Task: estimate the r²SCAN result for K$_2$SrOsO$_6$ (#225).
Answer: minimum optical phonon frequency ω$_{min}$ at the Γ point (imaginary modes negative) -59.72 cm⁻¹

Task: estimate the WC result for Zr$_2$TiCu (#123).
Answer: volume 18 A^3/atom

Q: What does GFN1-xTB (tight binding) give for Ge$_3$Si$_6$C (#8) (remark: doubtful: the gap is so narrow that the bands may be inverted)?
A: The hole effective mass (harmonic mean over directions) is 0.243 m_e.

Task: estimate the HSE06 result for BaAgInSn2 (Imm2).
Answer: mean density of states in a window of roughly ±0.2 eV centred on E$_F$ 0.247 states/eV per atom

Q: What does PBEsol give for BaMgO$_2$ (#63)?
A: The static dielectric constant κ is 19.

Task: estimate the rSCAN result for Rb$_4$AuBr$_3$ (#65).
Answer: calculated minimum direct band gap 3.617 eV

Task: estimate the r2SCAN+D3(BJ) result for 1T-silicon ditelluride (uniaxial strain ∥ [11-20]: -1%) (remark: without LO-TO splitting).
Answer: highest optical phonon frequency at Γ 332 cm⁻¹

Task: estimate the PBEsol result for CsK$_2$RbAu$_2$P$_2$ (#6) (biaxially strained by +2% in the (001) plane) (remark: without LO-TO splitting).
Answer: highest optical phonon frequency at Γ 309 cm⁻¹